formula	symmetry	system	method	remark	defect formation energy [eV]
Li4Cd2PbSn	R-3m	neutral Li vacancy (14-fold site), 32-atom cell, from the pure elements	PBE	doubtful	1.00
cubic Be-Cu-Zn compound Be<sub>4</sub>CuZn	F-43m	neutral antisite Cu on the Zn sublattice (Cu<sub>Zn</sub>), 48-atom cell, μ<sub>i</sub> = μ<sub>i</sub>(pure element)	PBE	-	-0.62
trigonal ordered Mg<sub>0.5</sub>Cd<sub>0.25</sub>Zn<sub>0.25</sub>O	P3m1	neutral O vacancy (V<sub>O</sub>) (next to 3 Cd and 1 Mg), 32-atom cell, μ<sub>i</sub> = μ<sub>i</sub>(pure element)	WC	doubtful: it includes the strain energy of another functional's geometry	2.38
trigonal hafnium zirconium titanium nitride (HfZrTiN<sub>3</sub>)	P3m1	neutral antisite Ti on the Hf sublattice (Ti<sub>Hf</sub>), 24-atom cell, μ<sub>i</sub> = μ<sub>i</sub>(pure element)	r2SCAN+SOC	doubtful: it includes the strain energy of another functional's geometry	0.04
orthorhombic phosphorus (P)	Cmce	neutral P vacancy (V<sub>P</sub>), 48-atom cell, μ<sub>i</sub> = μ<sub>i</sub>(pure element)	PBE+D3(BJ)	-	1.63
ZrTi2N3	P-3m1	neutral Zr-on-Ti antisite, 24-atom cell, from the pure elements	LDA	doubtful: it includes the strain energy of another functional's geometry	-0.25
orthorhombic indium gallium aluminum phosphide (InGaAlP<sub>3</sub>)	Imm2	neutral P vacancy (V<sub>P</sub>) (next to 2 Al and 2 Ga), 30-atom cell, μ<sub>i</sub> = μ<sub>i</sub>(pure element)	r2SCAN	doubtful: it includes the strain energy of another functional's geometry	4.35
tetragonal ordered ZrVGe<sub>0.5</sub>Si<sub>0.5</sub>	P4mm	neutral vanadium self-interstitial, 24-atom cell, μ<sub>i</sub> = μ<sub>i</sub>(pure element)	PET-OMat-S (machine-learned potential)	-	4.37
orthorhombic ordered Cd<sub>0.5</sub>Hg<sub>0.5</sub>S<sub>0.5</sub>Se<sub>0.5</sub>	Pmm2	neutral S vacancy (V<sub>S</sub>), 32-atom cell, μ<sub>i</sub> = μ<sub>i</sub>(pure element)	r2SCAN	doubtful: it includes the strain energy of another functional's geometry	1.86
tetragonal ordered Sc<sub>0.75</sub>Al<sub>0.25</sub>N	P4/mmm	neutral N vacancy (V<sub>N</sub>) (next to 6 Sc), 32-atom cell, μ<sub>i</sub> = μ<sub>i</sub>(pure element)	PBEsol	-	3.99
cubic indium nitride (InN)	F-43m	neutral N vacancy (V<sub>N</sub>), N-rich environment, 32 atoms per supercell	PBE	doubtful: it includes the strain energy of another functional's geometry	1.39
NaCl-type tin antimonide	-	neutral H in an interstitial position (H<sub>i</sub>), Sb-rich environment, 32 atoms per supercell	PBEsol	-	0.83
cubic Li-Au-Cd compound Li<sub>2</sub>AuCd	Fm-3m	neutral Cd vacancy (V<sub>Cd</sub>), 32-atom cell, μ<sub>i</sub> = μ<sub>i</sub>(pure element)	PBEsol	-	0.67
trigonal Cd<sub>4</sub>Zn<sub>2</sub>S<sub>3</sub>Se<sub>3</sub>	P3m1	neutral Cd vacancy (V<sub>Cd</sub>) (site 4 of 4), 36-atom cell, μ<sub>i</sub> = μ<sub>i</sub>(pure element)	PET-OMat-S (machine-learned potential)	-	3.50
monoclinic GeSi<sub>2</sub>	Cm	neutral Ge vacancy (V<sub>Ge</sub>) (site 4 of 4), Ge-rich environment, 36 atoms per supercell	r2SCAN	doubtful: it includes the strain energy of another functional's geometry	3.98
monoclinic Ta<sub>2</sub>Nb<sub>4</sub>AsP<sub>5</sub>	Cm	neutral As self-interstitial (As<sub>i</sub>), 36-atom cell, μ<sub>i</sub> = μ<sub>i</sub>(pure element)	optB88-vdW	doubtful: it includes the strain energy of another functional's geometry	5.30
monoclinic Al<sub>5</sub>BP<sub>6</sub>	Cm	neutral H in an interstitial position (H<sub>i</sub>), 36-atom cell, μ<sub>i</sub> = μ<sub>i</sub>(pure element)	MACE-MPA-0 (machine-learned potential)	-	-0.28
B20 PtAl	-	neutral H in an interstitial position (H<sub>i</sub>), 32-atom cell, μ<sub>i</sub> = μ<sub>i</sub>(pure element)	PET-OMat-S (machine-learned potential)	-	1.01
HfZr2TiO8	P-42m	neutral Ti interstitial, 24-atom cell, from the pure elements	PBE	doubtful: it includes the strain energy of another functional's geometry	2.01
Ge3Si3N8	Pm	neutral N vacancy (site 7 of 8), 28-atom cell, from the pure elements	PBE+D3(BJ)	doubtful: it includes the strain energy of another functional's geometry	2.12
211 MAX phase Nb<sub>2</sub>AlC	-	neutral Al vacancy (V<sub>Al</sub>), 32-atom cell, μ<sub>i</sub> = μ<sub>i</sub>(pure element)	PET-MAD-S 1.6 (machine-learned potential)	-	3.14
ScGe2SbTe5	P3m1	neutral Sb vacancy, 36-atom cell, from the pure elements	r2SCAN+rVV10	-	1.09
hexagonal WC	P-6m2	neutral O interstitial, 36-atom cell, C-rich	PBE	doubtful: it includes the strain energy of another functional's geometry	3.94
rhombohedral ordered YSc<sub>0.5</sub>In<sub>0.5</sub>N<sub>2</sub>	R3m	neutral In self-interstitial (In<sub>i</sub>), 32-atom cell, μ<sub>i</sub> = μ<sub>i</sub>(pure element)	LDA	doubtful: it includes the strain energy of another functional's geometry	7.79
monoclinic ordered Cd<sub>0.5</sub>Zn<sub>0.5</sub>S<sub>0.5</sub>Se<sub>0.5</sub>	Cm	neutral antisite Se on the Cd sublattice (Se<sub>Cd</sub>) (site 1 of 3), 36-atom cell, μ<sub>i</sub> = μ<sub>i</sub>(pure element)	PBE	-	2.72
InGaN2	P3m1	neutral In vacancy (site 1 of 2), 32-atom cell, from the pure elements	PET-OMat-S (machine-learned potential)	-	5.82
rhombohedral ordered Rb<sub>0.5</sub>K<sub>0.5</sub>H	R-3m	neutral H self-interstitial (H<sub>i</sub>), 28-atom cell, μ<sub>i</sub> = μ<sub>i</sub>(pure element)	LDA	doubtful: it includes the strain energy of another functional's geometry	0.96
rhombohedral MgGeTi2O6	R3, No. 146	neutral point defect V_Ge, 40-site supercell, all Δμ = 0 relative to the elemental phases	PBE	-	-0.59
ReO3-type aluminum fluoride	-	neutral F vacancy (V<sub>F</sub>), Al-rich environment, 32 atoms per supercell	PBE	-	2.03
β′-molybdenum trioxide	-	neutral O vacancy (V<sub>O</sub>) (site 2 of 6), Mo-rich environment, 32 atoms per supercell	r2SCAN	doubtful: it includes the strain energy of another functional's geometry	1.10
orthorhombic strontium iodide (SrI<sub>2</sub>)	Pnma	neutral Sr vacancy (V<sub>Sr</sub>), Sr-rich environment, 24 atoms per supercell	PBE	-	6.89
rhombohedral Al<sub>2</sub>NP	R3m	neutral antisite P on the Al sublattice (P<sub>Al</sub>) (4-fold site), 28-atom cell, μ<sub>i</sub> = μ<sub>i</sub>(pure element)	PBEsol	-	1.65